{"compound": "MoWSe₃Te", "space_group": "P3m1", "system": "neutral W antisite on the Te site (W_Te), simulation box of 24 atoms", "method": "r2SCAN+rVV10", "mean outward shift of the defect site's first shell of neighbours [Å]": -0.199, "largest shift of a host atom [Å]": 0.218}